Computed values

According to rev-vdW-DF2 in Quantum ESPRESSO on VASP's geometries, a bilayer of MoSiGeN4 (N-Si-N-Mo-N-Ge-N from the bottom) on WSi2N4 in AbBcBbA BaAcAaB stacking (stacking written from the bottom layer up, anion sites capitalized, lattice mismatch fully accommodated by strain) (remark: not checked against measurements; a Janus layer's step is sensitive to this code's pseudopotentials) has a ΔV (top vacuum − bottom vacuum) of -586.0 mV.

According to rev-vdW-DF2, a bilayer of GaSe-type Ga2SSe (S-Ga-Ga-Se from the bottom) on HfS2 in AbC CaaC stacking (sites lettered from the bottom, anions in capitals, strained to a common lattice) (remark: not checked against measurements) has a ΔV (top vacuum − bottom vacuum) of 357.4 mV.

According to optB86b-vdW, a bilayer of GaSe-type Ga2SSe (S-Ga-Ga-Se from the bottom) on PtSe2 midway between AbC AccA and AbC BaaB stacking (stacking written from the bottom layer up, anion sites capitalized, lattice mismatch fully accommodated by strain) (remark: not checked against measurements) has a ΔV (top vacuum − bottom vacuum) of 356.0 mV.

At the rev-vdW-DF2 level, a bilayer of PtSSe (Se-Pt-S from the bottom) on HfS$_{2}$ in AbC AcB stacking (stacking written from the bottom layer up, anion sites capitalized, lattice mismatch fully accommodated by strain) (remark: not checked against measurements) shows a ΔV (top vacuum − bottom vacuum) of -715.0 mV, a rigid-layer shear mode frequency of 15.0 cm⁻¹ and a rigid-layer LBM frequency of 29.8 cm⁻¹.

According to optB86b-vdW, a bilayer of GaSe-type GaInS2 (S-In-Ga-S from the bottom) on PtSe2 midway between AbC AbbA and AbC BccB stacking (stacking written from the bottom layer up, anion sites capitalized, lattice mismatch fully accommodated by strain) (remark: not checked against measurements) has a ΔV (top vacuum − bottom vacuum) of 371.3 mV.

At the HSE06-D3(BJ) on r2SCAN+rVV10 geometries level, a bilayer of SnSSe (S-Sn-Se from the bottom) on SnSe$_{2}$ in AbC AcB stacking (stacking written from the bottom layer up, anion sites capitalized, lattice mismatch fully accommodated by strain) (remark: not checked against measurements) shows a ΔV (top vacuum − bottom vacuum) of 282.6 mV.

According to rev-vdW-DF2, a bilayer of HfSSe (S-Hf-Se from the bottom) on HfS$_{2}$ in AbC CaB stacking (stacking written from the bottom layer up, anion sites capitalized, lattice mismatch fully accommodated by strain) (remark: not checked against measurements) has a ΔV (top vacuum − bottom vacuum) of -4.1 mV.

According to HSE06-D3(BJ) on r2SCAN+rVV10 geometries, a bilayer of PtSSe (S-Pt-Se from the bottom) on SnS2 in AbC BaC stacking (sites lettered from the bottom, anions in capitals, strained to a common lattice) (remark: not checked against measurements) has a ΔV (top vacuum − bottom vacuum) of 608.9 mV.

At the rev-vdW-DF2 level, the PtSSe-on-PtS$_{2}$ bilayer with the PtSSe layer ordered Se-Pt-S upward, in the intermediate stacking midway between AbC AcB and AbC BaC (stacking written from the bottom layer up, anion sites capitalized, lattice mismatch fully accommodated by strain) (remark: not checked against measurements) shows a ΔV (top vacuum − bottom vacuum) of -522.1 mV.

According to optB86b-vdW, a bilayer of SnSSe (Se-Sn-S from the bottom) on ZrSe$_{2}$ in AbC CaB stacking (stacking written from the bottom layer up, anion sites capitalized, lattice mismatch fully accommodated by strain) (remark: not checked against measurements) has a ΔV (top vacuum − bottom vacuum) of -199.7 mV.